pristine (100) facet of Cu, ordered monolayer of the thiol C8H18S (R-SH → RS* + ½ H2, R = octyl), areal density 5.26 nm⁻², 2-molecule supercell; rev-vdW-DF2 (remark: not checked against measurements; without the metal adatoms that real thiolates bind); per-molecule reaction energy ΔE_r (from the uncoated surface and gaseous reactant, ΔE_r < 0 favorable) -1.98 eV; reaction energy per unit area relative to the uncoated surface and gas-phase molecules (negative = favorable) -10.4 eV/nm²
(-111) face of bare monoclinic HfO₂, ordered monolayer of the carboxylic acid C19H38O2 (R-COOH → RCOO* + H*, R = octadecyl, H* on a surface anion), areal density 2.29 nm⁻², 1-molecule supercell; rev-vdW-DF2 (remark: not checked against measurements); per-molecule reaction energy ΔE_r (from the uncoated surface and gaseous reactant, ΔE_r < 0 favorable) -3.89 eV; reaction energy per unit area relative to the uncoated surface and gas-phase molecules (negative = favorable) -8.9 eV/nm²